DFT results

Formula & Space group & Functional & Conduction-band effective mass [m0] \\
\hline
C$_{9}$H$_{6}$BrNO$_{2}$ & P2$_{1}$/c, #14 & r²SCAN+rVV10 & 6.10 \\
Cd$_{2}$MnNpO$_{6}$ (cadmium manganese neptunium oxide) & R-3, #148 & r²SCAN+U & 3.20 \\
ReTeS & F-43m & r2SCAN & 0.40 \\
scheelite-type PrAsO$_{4}$ & - & r2SCAN & 0.91 \\
Ca(SH)Cl & C2/m & r²SCAN+rVV10 & 0.96 \\
Li3Dy2TmSe6 & C2/m, No. 12 & r2SCAN & 0.44 \\
TlCdTeBr & P3m1 & r²SCAN+rVV10 & 0.22 \\
K$_{3}$Bi$_{2}$TiTe$_{6}$ (potassium bismuth titanium telluride) & C2/m, #12 & r²SCAN+rVV10 & 1.10 \\
ThAl$_{4}$C$_{4}$ (thorium aluminum carbide) & I4/m, #87 & r2SCAN & 0.51 \\
La$_{6}$Al$_{2}$SiSe$_{14}$ & P3, #143 & r²SCAN+rVV10 & 0.88 \\
Cs$_{3}$Sc$_{2}$Cl$_{9}$ (cesium scandium chloride) & R-3c, #167 & r²SCAN+rVV10 & 11.00 \\
Na$_{2}$BeF$_{4}$ (sodium beryllium fluoride) & P2$_{1}$/c, #14 & r2SCAN & 0.63 \\